Simulation summary

Compound  Space group  System  Method  Volume [Å³ per atom]
trigonal magnesium cadmium zinc oxide Mg₂CdZnO₄  P3m1  biaxially strained by +1% in the (11-20) plane  WC  13.1
trigonal Cd₂Zn₂S₃Se  P3m1  ε_[1-100] = +2.4%, uniaxial  PET-OMat-S (machine-learned potential)  24.2